DFT results

We ran DFT (PBEsol) on the neutral Te vacancy (VTe) (site 4 of 6) in a sheet of InBi$_{2}$SbTe$_{6}$ (supercell of 20 atoms) and found that its height between the outermost atoms is 7.365 Å, its mean outward shift of the defect site's first shell of neighbours is -0.120 Å and its largest shift of a host atom is 0.369 Å.
When Al$_{4}$InLu$_{3}$O$_{12}$ [R3] is calculated with r2SCAN meta-GGA, the volume is 10 Å³/atom.
We ran DFT (PBEsol) on the (110) surface of V [Im-3m] (12.6 Å film) and found that its work function is 4.9 eV. Experiment gives V (Im-3m) a work function of 4.3 eV (bulk).
We ran PET-OMAD-S (machine-learned potential) on L12 hafnium trialuminide(111) surface [Pm$\bar{3}$m] (7.0 Å thin film) and found that its surface energy is 1.2 J/m2.